Relaxed structures from a DFT study of the ligand transfer F* + TiCl4 → Cl* + TiFCl3, which hands Cl to a top Sc atom (originally bonded to 5 F) on ScF3(100) at its fivefold site

They can include metastable forms and reference structures, such as a clean host or a free molecule. Learned potentials proposed many of the starting structures, and made any amorphous part.

A slab (Cl4F90Sc30Ti), relaxed in r2SCAN+rVV10 with the first 35 atoms held:
125
Lattice="12.7155 0 0 0 12.7155 0 0 0 27.5" pbc="T T F"
F 8.837 1.39 6.002
F 1.21 3.934 6.002
F 6.298 6.477 6
F 11.379 9.02 6.001
F 3.749 11.561 6.002
Sc 8.912 1.263 7.825
Sc 1.282 3.806 7.824
Sc 6.368 6.349 7.822
Sc 11.455 8.892 7.823
Sc 3.825 11.435 7.824
F 10.866 0.598 7.906
F 0.639 1.844 7.917
F 3.237 3.141 7.907
F 5.725 4.387 7.915
F 8.323 5.684 7.906
F 10.812 6.931 7.918
F 0.694 8.227 7.902
F 3.183 9.474 7.919
F 5.78 10.771 7.904
F 8.268 12.017 7.918
F 4.487 0.663 8.087
F 6.963 1.904 8.101
F 9.573 3.205 8.089
F 12.049 4.447 8.099
F 1.943 5.748 8.091
F 4.419 6.989 8.096
F 7.029 8.292 8.088
F 9.506 9.533 8.1
F 12.117 10.835 8.087
F 1.877 12.076 8.102
Sc 0.005 0.001 8.293
Sc 5.091 2.544 8.293
Sc 10.177 5.087 8.293
Sc 2.548 7.63 8.292
Sc 7.634 10.173 8.293
F 9.003 1.175 10.003
F 1.305 3.69 10.004
F 6.393 6.25 9.97
F 11.518 8.78 9.968
F 3.919 11.311 9.972
F 12.597 0.213 10.194
F 5.027 2.671 10.205
F 10.143 5.189 10.205
F 2.48 7.778 10.209
F 7.528 10.291 10.208
Sc 6.356 6.347 11.926
Sc 11.445 8.899 11.919
F 12.021 10.835 11.916
Sc 3.818 11.435 11.922
F 1.886 12.033 11.867
F 4.417 0.641 12.01
Sc 8.908 1.259 11.976
F 6.98 1.857 11.975
Sc 1.285 3.808 11.978
F 1.853 5.75 11.977
F 4.426 6.941 12.035
F 6.933 8.281 12.016
F 9.51 9.469 11.991
F 9.509 3.191 12.084
F 12.061 4.388 12.097
F 8.276 5.77 12.101
F 3.204 3.207 12.163
F 5.774 4.433 12.203
F 10.881 6.985 12.155
F 0.646 8.333 12.217
F 3.23 9.524 12.207
F 8.328 12.045 12.153
Sc 0.011 12.705 12.205
F 10.836 0.671 12.285
F 0.693 1.879 12.27
Sc 5.099 2.529 12.272
Sc 10.173 5.09 12.256
Sc 2.538 7.623 12.273
Sc 7.628 10.162 12.271
F 5.724 10.853 12.259
F 8.729 1.312 14.02
F 1.351 3.98 14.021
F 6.359 6.448 13.999
F 11.367 9.07 14.002
F 3.619 11.604 13.991
F 0.21 12.316 14.143
F 5.145 2.409 14.226
F 10.088 5.209 14.197
F 2.586 7.515 14.23
F 7.716 10.057 14.224
F 10.831 0.568 15.717
F 0.675 1.847 15.716
F 12.089 4.429 15.95
Sc 6.357 6.356 15.92
Sc 11.432 8.923 15.919
Sc 3.787 11.445 15.899
Sc 8.933 1.271 15.973
F 9.553 3.164 15.975
Sc 1.262 3.781 15.973
F 5.657 10.812 16.046
F 3.145 3.143 16.131
F 5.745 4.476 16.109
F 0.588 8.294 16.102
F 3.175 9.572 16.111
F 8.311 12.095 16.141
Sc 0.004 12.706 16.109
F 10.825 7.064 16.23
F 6.979 8.215 16.243
F 4.423 0.561 16.291
F 7.058 1.871 16.287
Sc 10.181 5.083 16.3
F 1.882 5.654 16.303
F 8.215 5.745 16.288
F 4.498 6.962 16.283
F 9.587 9.531 16.31
Sc 5.101 2.525 16.376
Sc 2.531 7.602 16.371
Sc 7.616 10.179 16.362
F 12.074 10.782 16.387
F 1.918 12.053 16.399
F 12.385 0.661 17.954
F 10.342 4.841 18.118
F 5.047 2.637 18.201
F 2.462 7.776 18.192
F 7.491 10.256 18.187
Cl 9.646 1.367 18.579
Cl 0.752 3.275 18.574
Ti 11.759 1.917 19.379
Cl 12.472 0.49 20.848
Cl 11.01 3.42 20.756

A slab (Cl4F90Sc30Ti), relaxed in r2SCAN+rVV10 with the first 35 atoms held:
125
Lattice="12.7155 0 0 0 12.7155 0 0 0 27.5" pbc="T T F"
F 8.837 1.39 6.002
F 1.21 3.934 6.002
F 6.298 6.477 6
F 11.379 9.02 6.001
F 3.749 11.561 6.002
Sc 8.912 1.263 7.825
Sc 1.282 3.806 7.824
Sc 6.368 6.349 7.822
Sc 11.455 8.892 7.823
Sc 3.825 11.435 7.824
F 10.866 0.598 7.906
F 0.639 1.844 7.917
F 3.237 3.141 7.907
F 5.725 4.387 7.915
F 8.323 5.684 7.906
F 10.812 6.931 7.918
F 0.694 8.227 7.902
F 3.183 9.474 7.919
F 5.78 10.771 7.904
F 8.268 12.017 7.918
F 4.487 0.663 8.087
F 6.963 1.904 8.101
F 9.573 3.205 8.089
F 12.049 4.447 8.099
F 1.943 5.748 8.091
F 4.419 6.989 8.096
F 7.029 8.292 8.088
F 9.506 9.533 8.1
F 12.117 10.835 8.087
F 1.877 12.076 8.102
Sc 0.005 0.001 8.293
Sc 5.091 2.544 8.293
Sc 10.177 5.087 8.293
Sc 2.548 7.63 8.292
Sc 7.634 10.173 8.293
F 9.011 1.2 9.996
F 1.28 3.703 9.996
F 6.374 6.264 9.977
F 11.505 8.809 9.983
F 3.907 11.322 9.977
F 12.596 0.176 10.201
F 5.039 2.672 10.2
F 10.175 5.14 10.209
F 2.51 7.782 10.209
F 7.532 10.246 10.209
F 6.981 1.889 11.944
F 1.868 5.761 11.947
Sc 6.362 6.345 11.934
Sc 11.445 8.901 11.94
Sc 3.812 11.442 11.93
F 1.884 12.053 11.89
F 4.435 0.638 12.019
Sc 8.899 1.257 11.971
Sc 1.293 3.817 11.971
F 8.282 5.744 12.033
F 6.95 8.272 12.045
F 9.516 9.478 12.048
F 12.026 10.832 11.986
F 3.203 3.189 12.095
F 4.444 6.958 12.099
F 10.872 6.981 12.11
F 8.314 12.04 12.085
Sc 0.005 0.001 12.224
F 9.526 3.188 12.153
F 5.754 4.445 12.205
F 12.067 4.409 12.164
Sc 10.175 5.091 12.241
F 0.646 8.326 12.199
F 3.217 9.534 12.204
F 5.715 10.841 12.247
F 10.825 0.67 12.279
F 0.67 1.898 12.255
Sc 5.098 2.534 12.267
Sc 2.542 7.63 12.273
Sc 7.622 10.164 12.274
F 8.636 1.22 13.985
F 1.47 4.001 13.987
F 6.493 6.392 14.02
F 11.392 8.961 14.05
F 3.617 11.607 14.006
F 5.119 2.439 14.219
F 10.01 5.364 14.197
F 2.561 7.559 14.229
F 7.675 10.088 14.231
F 0.2 12.372 14.168
F 10.768 0.551 15.611
F 0.693 1.894 15.628
F 9.484 3.192 15.681
F 12.123 4.534 15.67
Sc 8.892 1.27 15.942
Sc 1.286 3.816 15.944
Sc 6.422 6.338 15.94
Sc 3.742 11.476 15.92
Sc 11.436 8.91 15.973
Sc 12.66 0.078 16.129
F 3.16 3.183 16.129
F 5.79 4.478 16.131
F 3.133 9.603 16.121
F 5.613 10.81 16.1
F 8.278 12.094 16.148
F 7.023 1.876 16.227
Sc 10.229 5.009 16.17
F 1.908 5.693 16.25
F 4.555 6.975 16.205
F 7.034 8.195 16.245
F 0.588 8.291 16.201
F 4.398 0.583 16.296
F 9.576 9.504 16.293
Sc 5.091 2.538 16.376
F 8.298 5.695 16.433
F 10.84 7 16.375
Sc 2.57 7.616 16.366
Sc 7.594 10.186 16.368
F 12.045 10.809 16.383
F 1.869 12.108 16.429
F 12.144 1.102 17.747
F 10.744 3.98 17.791
F 5.073 2.648 18.202
F 2.597 7.735 18.192
F 7.51 10.218 18.195
Cl 9.376 1.495 18.497
Cl 0.814 3.547 18.495
Ti 11.453 2.524 19.077
Cl 12.181 1.097 20.581
Cl 10.74 3.918 20.62

A slab (Cl4F90Sc30Ti), relaxed in r2SCAN+rVV10 with the first 35 atoms held:
125
Lattice="12.7155 0 0 0 12.7155 0 0 0 27.5" pbc="T T F"
F 8.837 1.39 6.002
F 1.21 3.934 6.002
F 6.298 6.477 6
F 11.379 9.02 6.001
F 3.749 11.561 6.002
Sc 8.912 1.263 7.825
Sc 1.282 3.806 7.824
Sc 6.368 6.349 7.822
Sc 11.455 8.892 7.823
Sc 3.825 11.435 7.824
F 10.866 0.598 7.906
F 0.639 1.844 7.917
F 3.237 3.141 7.907
F 5.725 4.387 7.915
F 8.323 5.684 7.906
F 10.812 6.931 7.918
F 0.694 8.227 7.902
F 3.183 9.474 7.919
F 5.78 10.771 7.904
F 8.268 12.017 7.918
F 4.487 0.663 8.087
F 6.963 1.904 8.101
F 9.573 3.205 8.089
F 12.049 4.447 8.099
F 1.943 5.748 8.091
F 4.419 6.989 8.096
F 7.029 8.292 8.088
F 9.506 9.533 8.1
F 12.117 10.835 8.087
F 1.877 12.076 8.102
Sc 0.005 0.001 8.293
Sc 5.091 2.544 8.293
Sc 10.177 5.087 8.293
Sc 2.548 7.63 8.292
Sc 7.634 10.173 8.293
F 8.995 1.169 10.001
F 1.363 3.702 10.001
F 6.434 6.281 9.974
F 11.514 8.782 9.971
F 3.929 11.378 9.992
F 12.599 0.169 10.195
F 4.914 2.625 10.199
F 10.091 5.208 10.207
F 2.462 7.714 10.206
F 7.535 10.272 10.209
F 7.006 1.985 11.859
Sc 6.368 6.355 11.93
Sc 11.448 8.899 11.923
F 1.934 12.182 11.881
Sc 8.905 1.27 11.979
Sc 1.288 3.809 11.971
F 12.114 4.534 11.99
F 4.485 7.084 12.031
F 9.559 9.611 11.992
F 12.166 10.787 11.957
Sc 3.811 11.441 11.96
F 9.638 3.155 12.067
F 5.631 4.483 12.061
F 2.019 5.693 12.061
F 7.083 8.231 12.07
F 3.094 9.564 12.096
F 10.785 0.548 12.23
F 4.547 0.616 12.164
F 0.564 1.93 12.21
Sc 5.111 2.546 12.214
F 8.238 5.635 12.202
F 10.732 7.032 12.177
F 0.602 8.179 12.204
F 5.691 10.734 12.233
F 8.197 12.1 12.181
Sc 0.009 12.71 12.221
F 3.171 3.089 12.276
Sc 10.188 5.085 12.267
Sc 2.549 7.632 12.27
Sc 7.631 10.172 12.27
F 8.616 1.425 14.012
F 1.185 3.916 14.019
F 6.265 6.322 14.018
F 11.384 9.071 14.001
F 3.603 11.443 14.011
F 5.465 2.659 14.181
F 10.272 5.067 14.218
F 2.619 7.641 14.227
F 7.715 10.042 14.22
F 0.295 12.432 14.155
F 10.871 0.627 15.082
F 4.468 0.67 15.819
F 3.289 3.171 15.816
Sc 9.107 1.215 15.928
Sc 6.372 6.348 15.935
Sc 11.422 8.937 15.916
F 0.656 1.91 15.994
Sc 1.349 3.825 15.966
F 5.647 10.846 16.015
Sc 3.741 11.482 15.967
Sc 12.562 0.072 16.103
Sc 5.213 2.509 16.146
F 9.59 3.136 16.128
F 1.953 5.702 16.115
F 8.24 5.709 16.111
F 10.846 7.057 16.142
F 8.337 12.095 16.06
F 6.985 8.198 16.245
F 0.585 8.329 16.157
F 3.171 9.601 16.221
F 1.827 12.122 16.214
F 12.187 4.44 16.264
Sc 10.225 5.077 16.348
F 4.512 6.96 16.267
F 9.569 9.521 16.312
Sc 7.589 10.2 16.341
F 12.039 10.827 16.31
F 7.108 1.858 16.398
F 5.773 4.452 16.409
Sc 2.546 7.649 16.365
Cl 10.801 0.683 17.848
F 4.392 2.166 18.055
F 10.105 5.154 18.175
F 2.472 7.603 18.196
F 7.459 10.309 18.165
F 1.29 0.673 18.434
Cl 1.86 3.518 18.528
Cl 3.909 12.067 18.548
Ti 2.84 1.411 18.88
Cl 3.004 1.504 21.019

A slab (Cl4F90Sc30Ti), relaxed in r2SCAN+rVV10 with the first 35 atoms held:
125
Lattice="12.7155 0 0 0 12.7155 0 0 0 27.5" pbc="T T F"
F 8.837 1.39 6.002
F 1.21 3.934 6.002
F 6.298 6.477 6
F 11.379 9.02 6.001
F 3.749 11.561 6.002
Sc 8.912 1.263 7.825
Sc 1.282 3.806 7.824
Sc 6.368 6.349 7.822
Sc 11.455 8.892 7.823
Sc 3.825 11.435 7.824
F 10.866 0.598 7.906
F 0.639 1.844 7.917
F 3.237 3.141 7.907
F 5.725 4.387 7.915
F 8.323 5.684 7.906
F 10.812 6.931 7.918
F 0.694 8.227 7.902
F 3.183 9.474 7.919
F 5.78 10.771 7.904
F 8.268 12.017 7.918
F 4.487 0.663 8.087
F 6.963 1.904 8.101
F 9.573 3.205 8.089
F 12.049 4.447 8.099
F 1.943 5.748 8.091
F 4.419 6.989 8.096
F 7.029 8.292 8.088
F 9.506 9.533 8.1
F 12.117 10.835 8.087
F 1.877 12.076 8.102
Sc 0.005 0.001 8.293
Sc 5.091 2.544 8.293
Sc 10.177 5.087 8.293
Sc 2.548 7.63 8.292
Sc 7.634 10.173 8.293
F 8.991 1.226 10.019
F 1.302 3.787 9.995
F 6.388 6.271 9.972
F 11.529 8.874 9.993
F 3.906 11.345 9.973
F 12.569 0.054 10.2
F 5.064 2.643 10.21
F 10.133 5.044 10.201
F 2.484 7.722 10.212
F 7.543 10.273 10.207
Sc 6.36 6.357 11.928
F 10.881 6.953 11.921
Sc 3.822 11.441 11.926
F 1.888 12.02 11.928
Sc 8.916 1.272 11.991
F 0.676 1.891 11.993
Sc 1.282 3.808 11.971
F 8.278 5.763 12.038
F 4.439 6.943 12.045
Sc 11.448 8.893 11.973
F 9.517 9.502 12.033
F 4.415 0.652 12.055
F 6.989 1.879 12.064
F 3.21 3.231 12.115
F 1.853 5.744 12.102
F 6.947 8.286 12.061
F 8.317 12.071 12.129
Sc 0.017 0.002 12.23
F 9.516 3.204 12.194
F 5.774 4.443 12.19
F 12.06 4.409 12.188
Sc 10.174 5.109 12.218
F 0.664 8.335 12.213
F 3.246 9.523 12.16
F 12.041 10.825 12.152
F 5.73 10.863 12.206
F 10.835 0.676 12.262
Sc 5.093 2.545 12.28
Sc 2.547 7.631 12.277
Sc 7.633 10.18 12.271
F 1.338 3.698 14.028
F 6.427 6.397 14.018
F 11.271 8.628 13.997
F 3.674 11.53 14.008
F 8.822 1.266 14.06
F 0.347 0.216 14.164
F 5.077 2.488 14.243
F 9.982 5.469 14.17
F 2.677 7.566 14.228
F 7.639 10.18 14.225
F 12.059 10.868 15.074
F 12.04 4.526 15.687
F 9.563 3.298 15.859
Sc 6.372 6.387 15.938
Sc 11.501 9.087 15.918
Sc 3.796 11.436 15.922
Sc 8.916 1.365 16.004
Sc 1.197 3.745 15.986
F 0.628 8.311 15.998
F 10.82 0.623 16.056
F 0.54 1.828 16.135
Sc 10.211 5.232 16.128
F 9.582 9.595 16.132
F 5.671 10.848 16.139
Sc 12.664 12.523 16.109
F 7.044 1.969 16.246
F 3.085 3.147 16.233
F 5.749 4.51 16.167
F 1.852 5.633 16.175
F 7.009 8.245 16.196
F 3.201 9.566 16.209
F 8.287 12.199 16.246
F 4.41 0.582 16.269
F 4.52 6.978 16.284
Sc 5.058 2.555 16.385
F 8.258 5.771 16.418
F 10.852 7.125 16.388
Sc 2.516 7.588 16.351
Sc 7.652 10.231 16.36
F 1.908 12.038 16.352
Cl 12.083 10.675 17.834
F 0.349 3.727 17.986
F 10.68 4.514 18.015
F 5.076 2.606 18.216
F 2.407 7.597 18.179
F 7.582 10.18 18.19
Cl 9.513 1.938 18.593
Ti 11.56 3.008 18.842
Cl 12.61 1.032 18.927
Cl 11.602 3.65 20.887

A slab (ClF89Sc30), relaxed in r2SCAN+rVV10 with the first 35 atoms held:
120
Lattice="12.7155 0 0 0 12.7155 0 0 0 27.5" pbc="T T F"
F 8.837 1.39 6.002
F 1.21 3.934 6.002
F 6.298 6.477 6
F 11.379 9.02 6.001
F 3.749 11.561 6.002
Sc 8.912 1.263 7.825
Sc 1.282 3.806 7.824
Sc 6.368 6.349 7.822
Sc 11.455 8.892 7.823
Sc 3.825 11.435 7.824
F 10.866 0.598 7.906
F 0.639 1.844 7.917
F 3.237 3.141 7.907
F 5.725 4.387 7.915
F 8.323 5.684 7.906
F 10.812 6.931 7.918
F 0.694 8.227 7.902
F 3.183 9.474 7.919
F 5.78 10.771 7.904
F 8.268 12.017 7.918
F 4.487 0.663 8.087
F 6.963 1.904 8.101
F 9.573 3.205 8.089
F 12.049 4.447 8.099
F 1.943 5.748 8.091
F 4.419 6.989 8.096
F 7.029 8.292 8.088
F 9.506 9.533 8.1
F 12.117 10.835 8.087
F 1.877 12.076 8.102
Sc 0.005 0.001 8.293
Sc 5.091 2.544 8.293
Sc 10.177 5.087 8.293
Sc 2.548 7.63 8.292
Sc 7.634 10.173 8.293
F 8.99 1.155 9.992
F 1.353 3.694 9.982
F 6.42 6.23 9.974
F 11.522 8.797 9.974
F 3.927 11.315 9.976
F 12.599 0.161 10.198
F 4.982 2.688 10.205
F 10.11 5.216 10.207
F 2.471 7.755 10.21
F 7.53 10.319 10.206
F 1.907 12.099 11.827
F 6.996 1.928 11.905
Sc 1.295 3.806 11.936
Sc 6.371 6.351 11.928
Sc 11.444 8.894 11.927
Sc 3.813 11.445 11.927
F 4.476 0.63 12.024
Sc 8.909 1.264 11.968
F 9.59 3.171 12.026
F 12.106 4.47 12.002
F 1.943 5.716 12.033
F 4.457 7.009 12.014
F 7.014 8.262 11.964
F 9.535 9.55 11.986
F 12.104 10.806 12.02
F 10.818 0.603 12.217
F 0.629 1.912 12.205
F 3.185 3.153 12.222
F 5.715 4.461 12.211
F 8.266 5.698 12.199
F 10.802 7.005 12.172
F 0.626 8.249 12.207
F 3.165 9.55 12.199
F 8.26 12.074 12.202
Sc 0.018 12.71 12.221
Sc 5.114 2.534 12.266
Sc 10.191 5.077 12.267
Sc 2.55 7.629 12.274
Sc 7.624 10.167 12.264
F 5.698 10.795 12.26
F 8.683 1.438 13.99
F 1.237 3.896 14.011
F 6.325 6.513 13.994
F 11.36 9.026 14.001
F 3.576 11.62 14
F 5.224 2.405 14.221
F 10.295 5.038 14.216
F 2.591 7.554 14.234
F 7.671 9.986 14.211
F 0.44 12.491 14.156
F 10.924 0.622 15.038
Sc 9.118 1.197 15.907
Sc 1.356 3.802 15.923
Sc 6.391 6.365 15.909
Sc 11.415 8.905 15.916
Sc 3.707 11.5 15.916
F 5.599 10.839 16.032
F 8.393 12.051 15.979
Sc 12.561 0.049 16.073
F 3.217 3.145 16.115
F 9.666 3.102 16.132
F 5.804 4.474 16.103
F 8.267 5.725 16.107
F 10.86 7.026 16.142
F 0.663 1.908 16.171
F 0.584 8.298 16.153
F 3.133 9.616 16.154
F 12.058 10.804 16.225
F 4.426 0.59 16.283
F 7.203 1.813 16.308
F 12.213 4.42 16.286
F 1.955 5.658 16.26
F 4.518 6.976 16.257
F 6.991 8.214 16.309
F 9.566 9.498 16.314
Sc 7.583 10.2 16.335
Sc 5.245 2.498 16.359
Sc 10.228 5.053 16.356
Sc 2.554 7.637 16.374
F 1.824 12.116 16.44
Cl 10.851 0.598 17.831
F 7.468 10.394 18.149
F 5.11 2.65 18.176
F 10.147 5.127 18.181
F 2.503 7.72 18.2
